DFT results

crystal; space group; system; theory; remark; result
(0 1 0)-oriented WPSb surface; No. 36; 12.1 Å thin film; DFT (LDA); doubtful; DOS within ~0.2 eV of EF 0.354 states/eV per atom
InGa4As3Sb2; Imm2; -; PET-OMat-S (machine-learned potential); -; bulk modulus K 49 GPa
ordered In0.4Ga0.2Al0.4Sb; No. 8; neutral In-on-Al antisite defect (site 1 of 2), relative to the pure elements, supercell of 30 atoms; DFT (PBE); doubtful; energy of formation 0.05 eV
(1 0 0)-oriented rutile GeO2 surface; -; 6.6 Å thin film; SevenNet-0+D3(BJ) (machine-learned potential); -; surface formation energy 1.15 J m⁻²
(11-20)-oriented NaYbS2 surface; No. 166; 3.9 Å thin film; HSEsol; 4f levels left out; EA 2.48 eV
Sb2SSeTe; No. 160; freestanding sheet, 2L; PBE+D3; -; cleaving energy 0.52 J m⁻²
Pt2Co3Ni3; No. 12; -; DFT (r2SCAN); doubtful; net spin moment 1.09 Bohr magnetons per atom
ThB2C; No. 166; N-for-B substitution, 1 in every 12 substituted; r2SCAN+D3(BJ); -; DOS within ~0.4 eV of EF 0.280 states/eV per atom
TaSiC2; No. 156; P-for-C substitution (site 3 of 6), 1 in every 18 substituted; PET-OMAD-S (machine-learned potential); -; energy of substitution 0.48 eV
VSnSe4; No. 10; freestanding sheet, 2L; DFT (PBE); -; electron work function 5.48 eV
BiSbS3; No. 12; -; PBE+D3(BJ); -; cell volume per atom 24.4 Å3/atom
LiBiO3; R-3c; -; DFT (PBEsol); -; "cell length a 5.404 Å; c 14.23 Å; mass per unit volume 7.307 g/cc; average nearest-neighbor distance 1.952 Å; minimum interatomic distance 1.912 Å"